First-principles data

## Ir4NiPd3Si4 (space group #121)
r2SCAN results
density of states within about 0.4 eV of the Fermi level: 0.621 states/eV per atom
shear modulus (Hill average): 55.23 GPa
Young's modulus (Hill average): 151.8 GPa
elastic constant C11: 278.5 GPa
elastic constant C12: 119.4 GPa
elastic constant C13: 174.3 GPa

## Ca3In6Bi2Sb (space group #12)
r2SCAN+SOC results
density of states within about 0.4 eV of the Fermi level: 0.412 states/eV per atom

## Hf2Ti3ZrN6 (space group #164)
LDA results
density of states within about 0.4 eV of the Fermi level: 0.393 states/eV per atom

## Pt10InSn (space group #12)
PBEsol results
density of states within about 0.4 eV of the Fermi level: 0.836 states/eV per atom
shear modulus (Hill average): 56.30 GPa
Young's modulus (Hill average): 156.9 GPa
highest zone-centre vibration of the computed cell: 192.6 cm⁻¹
energy of mixing from Pt5In and Pt5Sn in the C2/m structure: -3.004 meV/atom
Poisson's ratio (Hill average): 0.394

## Ag2Cu2BiSb (space group #115)
PBEsol results
density of states within about 0.4 eV of the Fermi level: 0.357 states/eV per atom
highest zone-centre vibration of the computed cell: 188.2 cm⁻¹
energy of mixing from AgCuSb and AgCuBi in the F-43m structure: 0.177 meV/atom

## TiVGe (space group #129)
TM results
density of states within about 0.4 eV of the Fermi level: 0.584 states/eV per atom

## La3SbAs2 (space group #71)
PBEsol results
density of states within about 0.4 eV of the Fermi level: 0.204 states/eV per atom

## VSi (space group P213)
LDA results
density of states within about 0.4 eV of the Fermi level: 0.616 states/eV per atom

## antiperovskite Co3InN
AM05 results
density of states within about 0.4 eV of the Fermi level: 0.857 states/eV per atom
spin polarisation near the Fermi level: -35.01 %
largest spin moment on one atom: 0.839 μB

## SrAgF4 (space group #140)
PBEsol results
density of states within about 0.4 eV of the Fermi level: 0.448 states/eV per atom

## CoNi2Cu3Zn3Al3 (space group #35)
SG4 results
density of states within about 0.4 eV of the Fermi level: 0.443 states/eV per atom

## LaPd2As2 (space group #69)
HSE06 results
density of states within about 0.4 eV of the Fermi level: 0.245 states/eV per atom
highest zone-centre vibration of the computed cell: 249.3 cm⁻¹